Formula  Space group  System  Method  Remark  Result
monoclinic HfO2  P21/c  N on O's site next to Ta on Hf's site, on the O site with 3 Hf neighbours at a mean 2.08 Å, net spin 1 μB at charge +3 and 0 μB at charge +2, in a metastable form at charge +2  HISS  one charge is never the lowest (negative U); the pair isn't bound at some charges; the host also self-traps holes; such barriers missed their lab check, and real ones can be far lower  classical hole trapping barrier from configuration-coordinate potential energy curves, defect charge +2 before capture 0.17 eV; Marcus barrier for hole capture in charge state +2 0.18 eV
monoclinic ZrO2  P21/c  Pd on Zr's site, net spin 2 μB at charge +2 and 1 μB at charge +1, in a metastable form at charge +2  HISS  the same atoms are lower as another defect; the host also self-traps holes; from an extrapolated curve; such barriers missed their lab check, and real ones can be far lower  classical hole trapping barrier from configuration-coordinate potential energy curves, defect charge +1 before capture 0.07 eV; Marcus barrier for hole capture in charge state +1 0.07 eV
alpha-GaN  -  V_Ga-Zn_Ga, total magnetic moment 1 μB for q = +1 and 0 μB for q = 0  HISS  the same atoms are lower as another defect; from an extrapolated curve; such barriers missed their lab check, and real ones can be far lower  classical hole trapping barrier from configuration-coordinate potential energy curves, defect charge 0 before capture 0.27 eV
rutile (TiO₂)  -  Ir_Ti center, total magnetic moment 3 μB for q = +2 and 2 μB for q = +1  DD-r2SCAN  depends on the cell's size; from an extrapolated curve; such barriers missed their lab check, and real ones can be far lower  classical electron capture barrier at charge +2 from the configuration coordinate diagram 0.71 eV
beta-Ga₂O₃  -  K_Ga center, Ga site with O coordination number 6 and average bond distance 2.00 Å, supercell moment 1 μB for charge -1, 0 μB for charge -2  HISS  one charge is never the lowest (negative U); such barriers missed their lab check, and real ones can be far lower  classical electron capture barrier at charge -1 from the configuration coordinate diagram 0.53 eV; Marcus barrier for electron capture in charge state -1 0.61 eV
4H-SiC  -  V_Si-B_C, hexagonal C site plus cubic (k) Si site, M(q = -2) = 1 μ_B, M(q = -3) = 0 μ_B  HSE06  the same atoms are lower as another defect; such barriers missed their lab check, and real ones can be far lower  classical electron capture barrier at charge -2 from the configuration coordinate diagram 0.02 eV; Marcus barrier for electron capture in charge state -2 0.02 eV